formula & case & theory & remark & result \\
\hline
bare Ru(0001) & reaction SiH2(NEt2)2 → SiH(NEt2)2* + H* (SiH2(NEt2)2 = bis(diethylamino)silane) at a full inhibitor layer of (dimethylamino)trimethylsilane (bound by SiMe3(NMe2) → SiC5H14N* + ½ H2; 1.9 per nm²), less one molecule per cell,, 1.57 nm² cell, gas at 10 Pa & transition-state theory on optB88-vdW//r²SCAN+rVV10 & not checked against measurements; the inhibitors move aside, over an unknown barrier; with estimated vibrations & activation energy for reaction out of the adsorbed state from the Arrhenius equation at 250 °C 0.03 eV; log10 of the forward rate constant from the adsorbed state (s⁻¹) at 250 °C 12.8; log10 of the reverse rate constant in s⁻¹ at 250 °C 11.9; log10 of the reactive sticking coefficient at 250 °C 0.0 \\
clean Cu(111) & reaction [C2H3O2]* + HfCp2Cl2 → Cl* + [C2H3O2]Hf(C5H5)2Cl* (HfCp2Cl2 = dichlorobis(cyclopentadienyl)hafnium) at a full inhibitor layer of acetic acid (bound by AcOH → C2H3O2* + ½ H2; 6.7 per nm²), less one molecule per cell,, 1.48 nm² cell, gas at 10 Pa & transition-state theory on rev-vdW-DF2//r²SCAN+rVV10 & not checked against measurements; with estimated vibrations & activation energy for reaction out of the adsorbed state from the Arrhenius equation at 250 °C 1.17 eV; log10 of the forward rate constant from the adsorbed state (s⁻¹) at 250 °C 1.3; log10 of the reverse rate constant in s⁻¹ at 250 °C -3.5; log10 of the reactive sticking coefficient at 250 °C -13.0 \\
a-Si$_{3}$N$_{4}$ slab terminated by NH$_{2}$ (4.3 nm⁻²) and NH (4.3 nm⁻²) & reaction [C2H2O2]H* + RuO4 → [C2H2O2]ORuO2(OH)* at a full inhibitor layer of acetic acid (bound by AcOH + NH2* → C2H3O2* + NH3; 4.3 per nm²), 1.16 nm² cell, gas at 10 Pa & transition-state theory on HSE06-D3(BJ)//r²SCAN+rVV10 & not checked against measurements; from a constrained structure, not a true saddle; its edge-sharing tetrahedra may be unusually reactive; one patch of a glass that a learned potential made; the slab has a lower form; with estimated vibrations & activation energy for reaction out of the adsorbed state from the Arrhenius equation at 250 °C 0.86 eV; log10 of the forward rate constant from the adsorbed state (s⁻¹) at 250 °C 3.1; log10 of the reverse rate constant in s⁻¹ at 250 °C -7.5; log10 of the reactive sticking coefficient at 250 °C -7.1 \\
a-HfO$_{2}$ with a surface OH coverage of 6.7 per nm² & reaction O-H* + Ru(EtCp)2 → O-Ru(EtCp)* + EtCpH (Ru(EtCp)2 = bis(ethylcyclopentadienyl)ruthenium) at a full inhibitor layer of (dimethylamino)trimethylsilane (bound by SiMe3(NMe2) + H* → SiC3H9* + C2H7N; 2.5 per nm²), 1.19 nm² cell, gas at 10 Pa & transition-state theory on r²SCAN+rVV10 & not checked against measurements; an unconfirmed saddle; one patch of a glass that a learned potential made; with estimated vibrations & activation energy for reaction out of the adsorbed state from the Arrhenius equation at 250 °C 3.06 eV; log10 of the forward prefactor in s⁻¹ at 250 °C, with the adsorbed state as the initial state 12.5; log10 of the forward rate constant from the adsorbed state (s⁻¹) at 250 °C -17.0; log10 of the reactive sticking coefficient at 250 °C -27.7 \\
amorphous SiO2 with 4.1 OH per nm² & reaction O-H* + ZnEt2 → O-ZnEt* + C2H6 (ZnEt2 = diethylzinc) at a full inhibitor layer of (dimethylamino)trimethylsilane (bound by SiMe3(NMe2) + H* → SiC3H9* + C2H7N; 2.8 per nm²), 1.45 nm² cell, gas at 10 Pa & transition-state theory on rev-vdW-DF2//r²SCAN+rVV10 & not checked against measurements; one patch of a glass that a learned potential made; the slab has a lower form; with estimated vibrations & activation energy for reaction out of the adsorbed state from the Arrhenius equation at 250 °C 1.08 eV; log10 of the forward rate constant from the adsorbed state (s⁻¹) at 250 °C 0.9; log10 of the reverse rate constant in s⁻¹ at 250 °C -5.0; log10 of the reactive sticking coefficient at 250 °C -12.8 \\
bare Si(100), with buckled dimers (p(2×2)) & reaction PH2(tBu) → PH(tBu)* + H* (PH2(tBu) = (tert-butyl)phosphine), 1.18 nm² cell, gas at 10 Pa & transition-state theory on r²SCAN+rVV10 & this method missed its lab check on sticking probabilities; a lower path may exist & activation energy for reaction out of the adsorbed state from the Arrhenius equation at 250 °C 0.43 eV; log10 of the forward prefactor in s⁻¹ at 250 °C, with the adsorbed state as the initial state 12.9; log10 of the forward rate constant from the adsorbed state (s⁻¹) at 250 °C 8.8; log10 of the reverse rate constant in s⁻¹ at 250 °C 3.0; log10 of the forward rate per site in s⁻¹ at 250 °C, ignoring the reverse reaction 4.4 \\
clean Mo(110) & reaction Hf(NMe2)4 → C8H23HfN4* + H* (by C-H scission; Hf(NMe2)4 = tetrakis(dimethylamido)hafnium) at a full inhibitor layer of butanal (bound by butanal → C4H7O* + ½ H2; 5.9 per nm²), 1.54 nm² cell, gas at 10 Pa & transition-state theory on optB88-vdW//r²SCAN+rVV10 & not checked against measurements; a higher saddle may lie on the way; with estimated vibrations & activation energy for reaction out of the adsorbed state from the Arrhenius equation at 250 °C 2.98 eV; log10 of the forward rate constant from the adsorbed state (s⁻¹) at 250 °C -19.6; log10 of the reactive sticking coefficient at 250 °C -32.3 \\
clean W(110) & reaction SiH3(NiPr2) → SiH2(NiPr2)* + H* (SiH3(NiPr2) = (diisopropylamino)silane) at a full inhibitor layer of butanethiol (bound by BuSH → C4H9* + S* + ½ H2; 2.7 per nm²), 1.48 nm² cell, gas at 10 Pa & transition-state theory on rev-vdW-DF2//r²SCAN+rVV10 & not checked against measurements; a higher saddle may lie on the way; the inhibitors move aside, over an unknown barrier; with estimated vibrations & activation energy for reaction out of the adsorbed state from the Arrhenius equation at 250 °C 0.06 eV; log10 of the forward rate constant from the adsorbed state (s⁻¹) at 250 °C 12.5; log10 of the reverse rate constant in s⁻¹ at 250 °C 4.2; log10 of the reactive sticking coefficient at 250 °C 0.0 \\